crystal  symmetry  method  result
TaMn2  P63/mmc  PBE0  spin moment of Ta 0.19 μB; spin moment of Mn 3.89 μB
C15 TaV2  -  HSE06 hybrid DFT  spin moment of Ta 0.01 μB; spin moment of V 0.14 μB
C14 Laves phase TaFe2  -  HSEsol  spin moment of Ta 0.48 μB; spin moment of Fe 2.96 μB
tantalum(III) chloride  C2/m  PBE0  spin moment of Ta 0.00 μB